Simulation summary

trigonal Te (space group P3121), (0001) surface, 11.9 Å film by PET-OMat-S (machine-learned potential) -> surface energy 0.33 J/m²
(001)-oriented RuCo surface (space group Cmcm), 5.9 Å thick film by MACE-MPA-0 (machine-learned potential) -> surface energy 2.55 J/m²
niobium diphosphide (NbP$_{2}$) (space group C2/m), (100)-oriented surface, 15.4 Å thick film by DFT-r2SCAN -> surface energy 2.30 J/m²
VMoH (space group Cm), (010) surface, 7.9 Å film by DFT-r2SCAN (remark: doubtful: it includes the strain energy of another functional's geometry) -> surface energy 2.73 J/m²
InGaAsSb (space group R3m), (11-20) surface, 6.6 Å film by PET-OMAD-S (machine-learned potential) -> surface energy 0.41 J/m²
hafnium silicon telluride (HfSiTe) (space group P4/nmm), (100)-oriented surface, 5.5 Å thick film by DFT-r2SCAN (remark: doubtful: it includes the strain energy of another functional's geometry) -> surface energy 1.58 J/m²
antimony orthophosphate (SbPO$_{4}$) (space group P2$_{1}$/m), (010)-oriented surface, 18.2 Å thick film by DFT-PBEsol -> surface energy 0.18 J/m²
(11$\bar{2}$0)-oriented Sn$_{2}$SiC surface (space group R3m), 7.7 Å thick film by PET-OMat-S (machine-learned potential) -> surface energy 0.53 J/m²
(010)-oriented TiZrSi$_{2}$ surface (space group Pmc2$_{1}$), 5.1 Å thick film by DFT-PBEsol -> surface energy 2.50 J/m²
(010)-oriented NiPtGe$_{2}$ surface (space group Pmn2$_{1}$), 16.7 Å thick film by DFT-r2SCAN -> surface energy 1.71 J/m²
Ti3Pt2NiGe3 (space group I-4m2), (100) surface, 8.3 Å film by MACE-MPA-0 (machine-learned potential) -> surface energy 1.64 J/m²
(110)-oriented In$_{2}$Sc$_{3}$N$_{5}$ surface (space group I4/mmm), 4.6 Å thick film by PET-MAD-S 1.6 (machine-learned potential) -> surface energy 1.13 J/m²
magnesium orthostannate (Mg$_{2}$SnO$_{4}$) (space group Pbam), (100)-oriented surface, 5.2 Å thick film by rigid-ion Morse (force field) -> surface energy 1.66 J/m²
(001)-oriented NiCoAs$_{2}$ surface (space group Pnnm), 5.4 Å thick film by CHGNet 0.3.0 (machine-learned potential) -> surface energy 0.89 J/m²
tungsten hemiboride (W$_{2}$B) (space group I4/mcm), (101)-oriented surface, 9.0 Å thick film by PW91 (remark: doubtful: it includes the strain energy of another functional's geometry) -> surface energy 3.24 J/m²
HfTa2Ge6 (space group C222), (001) surface, 13.7 Å film by SevenNet-l3i5 (machine-learned potential) -> surface energy 1.46 J/m²
(11$\bar{2}$0)-oriented ZrBaO$_{2}$ surface (space group R3m), 5.6 Å thick film by DFT-PBE -> surface energy 0.09 J/m²
(100)-oriented BiMgK surface (space group P4/nmm), 4.9 Å thick film by DFT-PBEsol -> surface energy 0.39 J/m²
(0001)-oriented Ga$_{3}$Y surface (space group P6$_{3}$/mmc), 9.0 Å thick film by DFT-PBE (remark: doubtful: it includes the strain energy of another functional's geometry) -> surface energy 0.96 J/m²
gallium sesquioxide (Ga$_{2}$O$_{3}$) (space group R$\bar{3}$), (11$\bar{2}$0)-oriented surface, 10.2 Å thick film by DFT-PBE -> surface energy 0.86 J/m²
(001)-oriented MgCaO$_{4}$ surface (space group P2$_{1}$/c), 7.8 Å thick film by DFT-PBE (remark: doubtful: it includes the strain energy of another functional's geometry) -> surface energy 0.62 J/m²
lithium indium ditelluride (LiInTe$_{2}$) (space group P3m1), (11$\bar{2}$0)-oriented surface, 6.8 Å thick film by DFT-PBEsol -> surface energy 0.27 J/m²
LiAgH3 (space group R3c), (11-20) surface, 5.0 Å film by MACE-MPA-0 (machine-learned potential) -> surface energy 0.24 J/m²
(001)-oriented Mo$_{4}$Nb$_{3}$ surface (space group C2/m), 14.2 Å thick film by PBE+rVV10L (remark: doubtful: it includes the strain energy of another functional's geometry) -> surface energy 3.25 J/m²